Computed values

thallium vanadium fluoride (TlVF8) (Amm2) (lattice parameters set to TlNbF8 values) was studied in PBEsol, where its absorption edge at α = 10 μm⁻¹ equals 3.089 eV, its reflectance R at λ = 589 nm equals 13.37 %, its real part of the complex refractive index at 589 nm equals 2.153, its optical constant k at λ = 589 nm equals 0.019, its real part of the complex refractive index at 193 nm equals 1.382 and its optical constant k at λ = 193 nm equals 0.733. indium gallium aluminum arsenide (In4Ga3AlAs8) (P-4m2) was studied in r2SCAN0, where its absorption edge at α = 10 μm⁻¹ equals 2.789 eV and its optical constant k at λ = 193 nm equals 3.092. Within PBEsol, strontium hafnium lead oxide (SrHfPb2O6) (F-43m) (lattice parameters set to CaHfPb2O6 values) is found to have an absorption edge at α = 10 μm⁻¹ of 3.568 eV, a reflectance R at λ = 589 nm of 19.21 %, a real part of the complex refractive index at 589 nm of 2.560, an optical constant k at λ = 589 nm of 0.000, a real part of the complex refractive index at 193 nm of 2.087 and an optical constant k at λ = 193 nm of 1.243. Within HSE06, Mg3Al2P4 (C2/c) (at 1.5 GPa) is found to have an absorption edge at α = 10 μm⁻¹ of 3.417 eV, a reflectance R at λ = 589 nm of 25.64 %, a real part of the complex refractive index at 589 nm of 3.051, an optical constant k at λ = 589 nm of 0.000, a real part of the complex refractive index at 193 nm of 1.890 and an optical constant k at λ = 193 nm of 2.859. Within HSE06, BeAg2GeS4 (I-4) is found to have an absorption edge at α = 10 μm⁻¹ of 3.525 eV, a reflectance R at λ = 589 nm of 18.37 %, a real part of the complex refractive index at 589 nm of 2.500, a real part of the complex refractive index at 193 nm of 2.607 and an optical constant k at λ = 193 nm of 1.401. strontium ruthenium sulfide (SrRu2S6) (P-31m) was studied in r2SCANh, where its absorption edge at α = 10 μm⁻¹ equals 1.191 eV, its reflectance R at λ = 589 nm equals 38.00 %, its real part of the complex refractive index at 589 nm equals 3.897, its optical constant k at λ = 589 nm equals 1.078, its real part of the complex refractive index at 193 nm equals 1.971 and its optical constant k at λ = 193 nm equals 1.663. Rb2Ag2ZrSe4 (C222) (at 2 GPa) was studied in HSEsol, where its absorption edge at α = 10 μm⁻¹ equals 3.341 eV, its reflectance R at λ = 589 nm equals 18.22 %, its real part of the complex refractive index at 589 nm equals 2.489, its optical constant k at λ = 589 nm equals 0.000, its real part of the complex refractive index at 193 nm equals 1.968 and its optical constant k at λ = 193 nm equals 1.138. Within HSE06, magnesium mercury zinc sulfide (Mg2HgZnS4) (Cm) is found to have an absorption edge at α = 10 μm⁻¹ of 3.491 eV, a reflectance R at λ = 589 nm of 15.72 %, a real part of the complex refractive index at 589 nm of 2.314, an optical constant k at λ = 589 nm of 0.000, a real part of the complex refractive index at 193 nm of 2.771 and an optical constant k at λ = 193 nm of 0.851. Within r2SCAN, PtC2O4 (P21/c) is found to have an absorption edge at α = 10 μm⁻¹ of 1.837 eV, a reflectance R at λ = 589 nm of 21.00 %, a real part of the complex refractive index at 589 nm of 2.078, an optical constant k at λ = 589 nm of 1.024, a real part of the complex refractive index at 193 nm of 2.026 and an optical constant k at λ = 193 nm of 0.913. Within r2SCAN, Sr4CaSnS6 (C2/m) is found to have an absorption edge at α = 10 μm⁻¹ of 3.265 eV, a reflectance R at λ = 589 nm of 19.04 %, a real part of the complex refractive index at 589 nm of 2.549, an optical constant k at λ = 589 nm of 0.000, a real part of the complex refractive index at 193 nm of 1.889 and an optical constant k at λ = 193 nm of 1.261. CaHF (P4/nmm) was studied in DSH, where its absorption edge at α = 10 μm⁻¹ equals 6.878 eV, its reflectance R at λ = 589 nm equals 5.065 %, its real part of the complex refractive index at 589 nm equals 1.581, its optical constant k at λ = 589 nm equals 0.000, its real part of the complex refractive index at 193 nm equals 1.921 and its optical constant k at λ = 193 nm equals 0.030. Within HSE06+D3(BJ), Hf2SnS5Se (P3m1) is found to have an absorption edge at α = 10 μm⁻¹ of 2.637 eV, a reflectance R at λ = 589 nm of 26.90 %, a real part of the complex refractive index at 589 nm of 3.155, an optical constant k at λ = 589 nm of 0.001, a real part of the complex refractive index at 193 nm of 2.668 and an optical constant k at λ = 193 nm of 1.839. Within HSE06, Ag2HfTeO6 (R3) is found to have an absorption edge at α = 10 μm⁻¹ of 4.629 eV, a reflectance R at λ = 589 nm of 9.999 %, a real part of the complex refractive index at 589 nm of 1.925, an optical constant k at λ = 589 nm of 0.000, a real part of the complex refractive index at 193 nm of 2.126 and an optical constant k at λ = 193 nm of 0.398. In the lab, Sb2S3 (Pnma) shows a refractive index of 3.308 (at 1550 nm, crystalline state, ellipsometry). Sb2S3 (diantimony trisulfide) (R-3c) was studied in PBEsol (remark: doubtful: it relaxed to a cell whose proportions differ from the given one's by over 8%), where its absorption edge at α = 10 μm⁻¹ equals 1.264 eV, its reflectance R at λ = 589 nm equals 50.78 %, its real part of the complex refractive index at 589 nm equals 4.662, its optical constant k at λ = 589 nm equals 2.415, its real part of the complex refractive index at 193 nm equals 1.297 and its optical constant k at λ = 193 nm equals 1.788. barium strontium oxide (BaSrO4) (C2/m) (external pressure of 8 GPa) was studied in PBEsol, where its absorption edge at α = 10 μm⁻¹ equals 6.091 eV, its reflectance R at λ = 589 nm equals 11.35 %, its real part of the complex refractive index at 589 nm equals 2.016, its optical constant k at λ = 589 nm equals 0.000, its real part of the complex refractive index at 193 nm equals 2.713 and its optical constant k at λ = 193 nm equals 0.379. 2H-YCuO2 (-3% (0001) biaxial strain) was studied in r2SCAN, where its absorption edge at α = 10 μm⁻¹ equals 3.177 eV, its reflectance R at λ = 589 nm equals 15.94 %, its real part of the complex refractive index at 589 nm equals 2.329, its optical constant k at λ = 589 nm equals 0.000, its real part of the complex refractive index at 193 nm equals 2.144 and its optical constant k at λ = 193 nm equals 0.742. IrAsTe (Pca21) (-2.25% uniaxial strain along [010], other dimensions held) was studied in TASK, where its absorption edge at α = 10 μm⁻¹ equals 2.258 eV, its reflectance R at λ = 589 nm equals 42.80 %, its real part of the complex refractive index at 589 nm equals 4.772, its optical constant k at λ = 589 nm equals 0.238, its real part of the complex refractive index at 193 nm equals 2.034 and its optical constant k at λ = 193 nm equals 2.667. Within r2SCAN, beryllium mercury sulfide (BeHg3S4) (P-43m) (external pressure of 2 GPa) is found to have an absorption edge at α = 10 μm⁻¹ of 2.408 eV, a reflectance R at λ = 589 nm of 26.07 %, a real part of the complex refractive index at 589 nm of 3.046, an optical constant k at λ = 589 nm of 0.334, a real part of the complex refractive index at 193 nm of 2.323 and an optical constant k at λ = 193 nm of 1.549. Within HSE06, cadmium scandium tin oxide (CdSc2SnO6) (R3) (+0.5% uniaxial strain parallel to [0001]) is found to have an absorption edge at α = 10 μm⁻¹ of 5.283 eV, a reflectance R at λ = 589 nm of 11.22 %, a real part of the complex refractive index at 589 nm of 2.007, an optical constant k at λ = 589 nm of 0.000, a real part of the complex refractive index at 193 nm of 2.624 and an optical constant k at λ = 193 nm of 0.526. Within r2SCAN, barium lutetium selenide (Ba3Lu2Se6) (I4/mmm) is found to have an absorption edge at α = 10 μm⁻¹ of 3.094 eV, a reflectance R at λ = 589 nm of 20.22 %, a real part of the complex refractive index at 589 nm of 2.634, an optical constant k at λ = 589 nm of 0.017, a real part of the complex refractive index at 193 nm of 1.949 and an optical constant k at λ = 193 nm of 1.545. lithium silver oxide (Li5AgO4) (C2/m) was studied in SCAN, where its absorption edge at α = 10 μm⁻¹ equals 2.358 eV, its reflectance R at λ = 589 nm equals 21.10 %, its real part of the complex refractive index at 589 nm equals 2.698, its optical constant k at λ = 589 nm equals 0.055, its real part of the complex refractive index at 193 nm equals 1.444 and its optical constant k at λ = 193 nm equals 0.797. Within HSE06, CaBF5 (Pmn21) is found to have an absorption edge at α = 10 μm⁻¹ of 10.57 eV, a reflectance R at λ = 589 nm of 2.905 %, a real part of the complex refractive index at 589 nm of 1.411, an optical constant k at λ = 589 nm of 0.000, a real part of the complex refractive index at 193 nm of 1.468 and an optical constant k at λ = 193 nm of 0.000. Within r2SCAN, MgGa2SiO6 (R3) is found to have an absorption edge at α = 10 μm⁻¹ of 5.665 eV, a reflectance R at λ = 589 nm of 9.085 %, a real part of the complex refractive index at 589 nm of 1.863, an optical constant k at λ = 589 nm of 0.000, a real part of the complex refractive index at 193 nm of 2.144 and an optical constant k at λ = 193 nm of 0.247. Within DD-PBE0, indium aluminum chloride (InAlCl6) (C2) (+1.5% uniaxial strain parallel to [100]) is found to have an absorption edge at α = 10 μm⁻¹ of 6.867 eV, a reflectance R at λ = 589 nm of 7.238 %, a real part of the complex refractive index at 589 nm of 1.736, an optical constant k at λ = 589 nm of 0.000, a real part of the complex refractive index at 193 nm of 2.039 and an optical constant k at λ = 193 nm of 0.000.